First-principles data

With DFT (r2SCAN), we obtain for Cu2SiSr (R-3m) a resistivity–mean free path product along the worst axis of 29.5 ×10⁻¹⁶ Ω m².

With r2SCAN+rVV10, we obtain for Ca6PtTe2 (P-62m) a resistivity–mean free path product along the worst axis of 98.8 ×10⁻¹⁶ Ω m².

With r2SCAN+U, we obtain for NbNiO6Pt (P42nm) a resistivity–mean free path product along the worst axis of 83.0 ×10⁻¹⁶ Ω m² and a transport spin polarisation of -69 %.

With DFT (r2SCAN), we obtain for MgNbAu2 (P4/mmm) a resistivity–mean free path product along the worst axis of 12.4 ×10⁻¹⁶ Ω m².

Calculations on CGeNb3 (Cmcm) with DFT (r2SCAN) yield a resistivity–mean free path product along the worst axis of 27.9 ×10⁻¹⁶ Ω m².

With DFT (r2SCAN), we obtain for Ca5Rh2Zn5 (C2/m) a resistivity–mean free path product along the worst axis of 32.5 ×10⁻¹⁶ Ω m².

Calculations on RhTa2V (Ama2) with DFT (r2SCAN) yield a resistivity–mean free path product along the worst axis of 17.2 ×10⁻¹⁶ Ω m².

Calculations on AuBiCu (P-3m1) with r2SCAN+rVV10 yield a resistivity–mean free path product along the worst axis of 15.8 ×10⁻¹⁶ Ω m².

With DFT (r2SCAN), we obtain for Ba2Pt6GaAs (R-3m) a resistivity–mean free path product along the worst axis of 119 ×10⁻¹⁶ Ω m².

Calculations on NiSc2Se (Cmcm) with DFT (r2SCAN) yield a resistivity–mean free path product along the worst axis of 68.7 ×10⁻¹⁶ Ω m².

With DFT (r2SCAN), we obtain for AgPt3Zn4 (Pmmm) a resistivity–mean free path product along the worst axis of 15.2 ×10⁻¹⁶ Ω m².

With DFT (r2SCAN), we obtain for CoGaNb (P-62m) a resistivity–mean free path product along the worst axis of 348 ×10⁻¹⁶ Ω m² and a transport spin polarisation of 27 %.

Calculations on CaIn5 (Cmmm) with DFT (r2SCAN) yield a resistivity–mean free path product along the worst axis of 17.9 ×10⁻¹⁶ Ω m².

Calculations on La3MgY (C2/m) with DFT (r2SCAN) yield a resistivity–mean free path product along the worst axis of 42.7 ×10⁻¹⁶ Ω m² and a transport spin polarisation of -5 %.

With DFT (r2SCAN), we obtain for Co2LaZn (R-3m) a resistivity–mean free path product along the worst axis of 20.1 ×10⁻¹⁶ Ω m².

Calculations on CuMnNiTe3 (P21/m) with r2SCAN+rVV10 yield a resistivity–mean free path product along the worst axis of 73.8 ×10⁻¹⁶ Ω m² and a transport spin polarisation of 30 %.

With DFT (r2SCAN), we obtain for P2Pt7Sc (I4/mmm) a resistivity–mean free path product along the worst axis of 20.0 ×10⁻¹⁶ Ω m².

With DFT (r2SCAN), we obtain for AlFe5Hf4 (P4/mmm) a resistivity–mean free path product along the worst axis of 107 ×10⁻¹⁶ Ω m² and a transport spin polarisation of 11 %.

With DFT (r2SCAN), we obtain for Al3Co2Zn (P4/mmm) a resistivity–mean free path product along the worst axis of 54.1 ×10⁻¹⁶ Ω m².

With DFT (r2SCAN), we obtain for Ge4PdSr2Zn3 (P-4m2) a resistivity–mean free path product along the worst axis of 37.9 ×10⁻¹⁶ Ω m².

Calculations on La2PdCu3P4 (P-4m2) with DFT (r2SCAN) yield a resistivity–mean free path product along the worst axis of 55.5 ×10⁻¹⁶ Ω m².

With r2SCAN+rVV10, we obtain for SrInBi4 (Cmcm) a resistivity–mean free path product along the worst axis of 23.2 ×10⁻¹⁶ Ω m².

Calculations on V6GaSn (Amm2) with DFT (r2SCAN) yield a resistivity–mean free path product along the worst axis of 33.3 ×10⁻¹⁶ Ω m².

With r2SCAN+rVV10, we obtain for BaCu2Sb3 (I4/mmm) a resistivity–mean free path product along the worst axis of 299 ×10⁻¹⁶ Ω m².

With DFT (r2SCAN), we obtain for ordered ZnIn0.5Al0.5 (R-3m) a resistivity–mean free path product along the worst axis of 15.5 ×10⁻¹⁶ Ω m².

With DFT (r2SCAN), we obtain for Cu8In3Y (R3m) a resistivity–mean free path product along the worst axis of 28.1 ×10⁻¹⁶ Ω m².

With DFT (r2SCAN), we obtain for Ag5La4Ni2 (P2/m) a resistivity–mean free path product along the worst axis of 24.5 ×10⁻¹⁶ Ω m².

With DFT (r2SCAN), we obtain for IrSnTi (Pnma) a resistivity–mean free path product along the worst axis of 22.3 ×10⁻¹⁶ Ω m².

Calculations on Cu2HfSn (P63/mmc) with DFT (r2SCAN) yield a resistivity–mean free path product along the worst axis of 31.8 ×10⁻¹⁶ Ω m².

With DFT (r2SCAN), we obtain for HfNbTi (C2/m) a resistivity–mean free path product along the worst axis of 15.4 ×10⁻¹⁶ Ω m².

Calculations on Mn8MoTa3 (P3m1) with DFT (r2SCAN) yield a resistivity–mean free path product along the worst axis of 37.2 ×10⁻¹⁶ Ω m².

With r2SCAN+rVV10, we obtain for AgBi4S7 (Cm) a resistivity–mean free path product along the worst axis of 206 ×10⁻¹⁶ Ω m².